Computed values

crystal	symmetry	method	energy above hull [meV/atom]	density [g/cm³]
SrV10O15	Cmce, orthorhombic	r2SCAN+U	0.0	5.00